Computed values

Q³ α-cristobalite SiO₂(101) surface (4.9 SiOH nm⁻²), band of the O-H stretch of hydrogen-bonded OH bonded to Si (the higher in wavenumber of 2 such; one mode per cell) at the reacting site after the step O-Ru(EtCp)* + N2H4 → O-Ru(NHNH2)* + EtCpH (earlier: Ru(EtCp)(dmpd) binds at O-H and loses dmpd as Hdmpd; dmpd = 2,4-dimethylpentadienyl), 1.6 nm² supercell
functional: PBEsol
remark: such values missed their lab check in r2SCAN+rVV10; the product may have lower forms
harmonic vibrational frequency: 3181 cm-1